Calculated properties

## Hf6In2N (P-3m1)
GGA-PBEsol results
N(E) within ~0.2 eV of E_F: 0.992 states/eV per atom

## Y5MoWS12 (C2)
LDA results
spin polarization near E_F: 7.93 %
largest on-site spin moment: 0.280 μ_B

## SnO2(001) slab (Fd-3m), thickness t = 8.9 Å
HSE06@PBE results
electron affinity χ: 4.88 eV
measured: SnO2 (P42/mnm): electron affinity 4.9 eV

## FeCoPdNi (P4mm)
EAM (force field) results
remark: without LO-TO splitting
highest optical phonon frequency at Γ: 290 cm⁻¹

## RbAgH2Br4 (I222), O substituting for Br, 1 in 16
TM results
net spin magnetization integrated over the cell: 1 μ_B
largest on-site spin moment: 0.319 μ_B

## TiVW (P4/nmm)
PET-OMAD-S (machine-learned potential) results
lowest zone-center optical phonon frequency (negative if imaginary): 64.37 cm⁻¹

## TiPd3 (I4/mmm), neutral V_Ti, palladium-rich, 32 atoms/cell
r2SCAN+SOC results
remark: doubtful: it includes the strain energy of another functional's geometry
defect formation enthalpy ΔH_f: 1.27 eV

## K2BaCd2Te4(010) slab (C2/m), thickness t = 9.2 Å
GGA-PBEsol results
ionisation energy: 3.91 eV

## CaMgF4 (I4_1md)
GAM results
elastic Debye temperature θ_D: 425.0 K

## InSbSe3(100) slab (Pnma), thickness t = 10.1 Å
PET-OMAD-S (machine-learned potential) results
surface formation energy: 0.30 J/m2

## ZrPtIn5 (P4/mmm), neutral V_In (11-fold site), cell size N_atoms = 28
r²SCAN results
N(E) within ~0.4 eV of E_F: 0.388 states/eV per atom

## PtNi4Cu4(110) slab (I4/mmm), thickness t = 10.7 Å
LDA results
remark: doubtful: it includes the strain energy of another functional's geometry
surface formation energy: 2.76 J/m2